Computed values

| Crystal | Symmetry | Case | Method | Remark | Result |
|---|---|---|---|---|---|
| BeCd$_{3}$Te$_{2}$Se$_{2}$ | Cmm2 | - | DD-r²SCANH | - | computed band-gap energy 1.95 eV |
| LuAgTe$_{2}$(100) surface | P-42$_{1}$m | slab thickness = 3.4 Å | WC | doubtful: it includes the strain energy of another functional's geometry | E$_{surf}$ 0.68 J m-2 |
| Y3Pd2Sn3 | P-62m | - | MACE-MPA-0 (machine-learned potential) | - | Hill-averaged shear modulus G$_{H}$ 23.74 GPa; Young's modulus (Voigt–Reuss–Hill average) 63.94 GPa; elastic stiffness c11 105.8 GPa; elastic stiffness c12 51.88 GPa; elastic stiffness c13 63.55 GPa; elastic stiffness c33 70.21 GPa |
| Mg$_{3}$Y$_{3}$PtSi$_{2}$ | P-62m | - | r2SCAN meta-GGA | - | atomic volume 21.4 Å³/atom |